Simulation summary

## ZrC₁₂ [Fm3̄m, #225]
PET-OMat-S (machine-learned potential) results
lowest optical phonon frequency at Γ (imaginary shown as negative): -944.6 cm^-1

## Cu2WS4 [P-42m], +3% biaxial strain in the (001) plane, other dimensions held
PBE+D3(BJ) results
lowest optical phonon frequency at Γ (imaginary shown as negative): 91.97 cm^-1
mean clamped-ion dielectric constant: 6.057

## Ga₃AsSb₂ [I4̄m2, #119]
PBE results
lowest optical phonon frequency at Γ (imaginary shown as negative): 55.07 cm^-1

## PbTiO2Te [P4/mmm]
SevenNet-l3i5 (machine-learned potential) results
lowest optical phonon frequency at Γ (imaginary shown as negative): -516.0 cm^-1

## LiSbO₂ [R3̄m, #166]
LDA results
lowest optical phonon frequency at Γ (imaginary shown as negative): -191.8 cm^-1

## Hg₃SeTe₂ [Imm2, #44], on the lattice of Cd3SeTe2
PET-MAD-S 1.6 (machine-learned potential) results
lowest optical phonon frequency at Γ (imaginary shown as negative): 19.26 cm^-1

## YGaN₂ [P3m1, #156]
PBEsol results
lowest optical phonon frequency at Γ (imaginary shown as negative): 119.3 cm^-1

## cubic perovskite SrTiO₃, +2% uniaxial strain along [001]
vdW-DF results
lowest optical phonon frequency at Γ (imaginary shown as negative): -233.8 cm^-1